Simulation summary

V_O–2H complex in low-density a-InGaZnO<sub>4</sub> (4.75 g/cm³), site-averaged by HISS (remark: a learned potential made the glass; not checked against measurements) => lowest single-hop barrier (charge 0, H moves among the metals) 0.72 eV